compound	symmetry	case	functional	remark	result
AlNi	C2/m	(010)-plane biaxial strain: -2%	PBEsol	-	density of states within about 0.2 eV of the Fermi level 0.496 states/eV per atom; energy relative to the unstrained cell 8.132 meV/atom; mean in-plane stress, positive in tension -5.259 GPa
Co<sub>4</sub>YCeSi<sub>4</sub>	C2/m	(001)-plane biaxial strain: -2%	rVV10	doubtful	density of states within about 0.2 eV of the Fermi level 0.799 states/eV per atom
YScFe4	F-43m	-	r²SCAN	-	density of states within about 0.2 eV of the Fermi level 0.747 states/eV per atom; spin polarisation near the Fermi level -19.63 %; largest spin moment on one atom 2.336 μB
NiPt<sub>2</sub>Ru	P4/mmm	under uniaxial strain of -2.4% in the [110] direction	PBE	-	density of states within about 0.2 eV of the Fermi level 1.589 states/eV per atom; energy relative to the unstrained cell 10.08 meV/atom; uniaxial stress, positive in tension -9.957 GPa
Fe<sub>3</sub>Co<sub>3</sub>Mg<sub>2</sub>C<sub>2</sub>	P-4m2	-	LAK	-	density of states within about 0.2 eV of the Fermi level 0.630 states/eV per atom; spin polarisation near the Fermi level -44.82 %; largest spin moment on one atom 2.660 μB
NiPdSi<sub>2</sub>	Pmn2<sub>1</sub>	-	PBE	-	density of states within about 0.2 eV of the Fermi level 0.294 states/eV per atom
AlNaSi	P4/nmm	(001)-plane biaxial strain: +2.25%	PBEsol	-	density of states within about 0.2 eV of the Fermi level 0.140 states/eV per atom; energy relative to the unstrained cell 5.781 meV/atom; mean in-plane stress, positive in tension 2.166 GPa
ordered HgS<sub>0.5</sub>Se<sub>0.5</sub>	Amm2	-	LDA	-	density of states within about 0.2 eV of the Fermi level 0.396 states/eV per atom; mean Fermi velocity 6.416 10⁵ m/s